Simulation summary

Task: estimate the DSH+SOC result for I2Cl (space group C2, No. 5).
Answer: calculated band gap 2.19 eV

Q: What does HSE give for Na4AuCl3 (space group Pm-3m, No. 221)?
A: The calculated band gap is 4.17 eV.

Task: estimate the r²SCAN result for Pb3ZnSe4 (space group Amm2, No. 38).
Answer: calculated band gap 0.74 eV

Q: What does HSE give for Ba4Zn (space group I4/m, No. 87)?
A: The calculated band gap is 0.00 eV.